Crystal & Case & Method & Remark & Transition level above valence band of amorphous ZrO2 (+2/+1) [eV] \\
\hline
an O vacancy near the interface of amorphous ZrO2 on amorphous Al2O3 & 0.9 Å into the amorphous Al2O3 from interface 1 & TASK & one site in one model; a metastable level in HSE06; includes a wider rearrangement of the stack; a lower structure may be missing; the same calculation in HSE06 missed its lab check & 3.59 \\